First-principles data

crystal  space group  case  functional  lattice thermal conductivity within one 100 nm grain (a) [W/(m K)]  lattice thermal conductivity within one 100 nm grain (b) [W/(m K)]  lattice thermal conductivity within one 100 nm grain (c) [W/(m K)]
Na3 O3 S1 V1  R3c, #161  calculated at 300 K  r2SCAN meta-GGA  1.0  1.0  1.2
Ag2 Ge1 Ni1 S4  P1, #1  calculated at 300 K  r2SCAN meta-GGA  0.55  0.61  0.57